| formula | space group | system | functional | remark | mean electron mass [m_e] |
|---|---|---|---|---|---|
| InSi3C3N | Pm | - | DFT-LDA | - | 0.44 |
| MgPb2Se3 | P-3m1 | +1.2% biaxial strain in the (0001) plane | r²SCAN | doubtful | 0.26 |
| LiTaO2 | P6_3/mmc | - | WC | doubtful | 1.41 |
| Cs6Ag3AuI2 | I4mm | - | r²SCAN | - | 0.36 |
| NaTaAs2 | I-42d | - | rSCAN | - | 0.79 |
| NaBaP | P-62m | - | r²SCAN | - | 0.39 |
| Ba2AgSb | R3m | - | WC | - | 0.38 |
| GaAlBP3 | C222_1 | - | GGA-PBEsol | - | 0.35 |
| Rb2LaBiS4 | P2/m | - | SG4 | - | 0.41 |
| AgGa2S3I | Cm | - | TASK | - | 0.33 |
| InGaScAsS3 | Cm | - | SCAN+rVV10 | doubtful | 0.24 |
| CsIBr6 | R-3m | - | EV93 | doubtful | 0.49 |
| InSb2O4Br | P4/mmm | - | r²SCAN+D4 | - | 0.26 |
| K2HgTe | Fm-3m | - | DFT-LDA | - | 0.32 |
| Mg4Bi2O | I4/mmm | - | HSEsol | - | 0.22 |
| Mg2Cd2Zn2TeSe5 | Pm | - | r²SCAN | - | 0.14 |
| ordered Sc0.4In0.4Al0.2N | C2/m | - | GGA-PBEsol | - | 0.51 |
| Cs2TlInTe2 | Pm | 1 + 1 superlattice | AK13 | doubtful | 0.72 |
| SrMgO4 | C2 | - | GGA-PBEsol | - | 1.32 |
| Ag2MgSnCl6 | R3 | - | r²SCAN+SOC | - | 0.90 |
| LiAgGa2Se4 | I-4 | - | N12 | - | 0.15 |
| AlIn3GeO8 | Cm | - | GGA-PBEsol | - | 0.23 |
| AgHgPO4 | Pc | - | DFT-LDA | - | 0.52 |
| Cs2KIn2I5 | C2/m | - | N12 | - | 0.86 |